DFT results

CuAlTe2 (copper aluminum ditelluride) (space group #122), Ag_{Al} defect, 6.25% Ag; r²SCAN; calculated maximum gap around the Fermi energy 1.528 eV; calculated energy gap between occupied and unoccupied states 0.000 eV; vs observed: undoped CuAlTe2 (chalcopyrite, I-42d): band gap = 2.06 eV (300 K)